DFT results

TiSiS [#129] by DFT (r2SCAN) => bulk modulus 137 GPa
YSc3Se4 [#65] by DFT (r2SCAN) => nearest neighbours (Sc–Se) 2.71 Å, nearest neighbours (Y–Se) 2.83 Å
YZn6Ga6 [Immm] by DFT (r2SCAN) => interband ε2 (0.5 eV) 184, interband ε2 (0.75 eV) 107, interband ε2 (1 eV) 86, interband ε2 (1.25 eV) 72, interband ε2 (1.5 eV) 51, interband ε2 (2 eV) 35
Ag2AuGa [#62] by DFT (r2SCAN) => reflectance (450 nm) 70 %, reflectance (550 nm) 70 %, reflectance (633 nm) 71 %, reflectance (650 nm) 71 %
Zr8Co2Ru [#12] by DFT (r2SCAN) => magnetic moment 0.00 μB/atom
BaLa4Mg5 [P4/mmm] by DFT (r2SCAN) => shear modulus 17.6 GPa, Young's modulus 43.9 GPa, Poisson ratio 0.25, density 4.05 g/cm³, hydrostatic bulk modulus 28.8 GPa, universal anisotropy index 2.8
CH3I [#62] by r2SCAN+rVV10 shifted to the HSE06 gap => refractive index at long wavelengths 1.82, electronic permittivity 3.30, refractive index at 589 nm 1.86, birefringence at long wavelengths 0.275, birefringence at 589 nm 0.305, Abbe number 27
SbP5 [#8] by r2SCAN+rVV10 => hole mass (at 16° from [10−1]) 0.76 m_e, hole mass (at 32° from [101]) 1.0 m_e, hole mass (along b) 3.8 m_e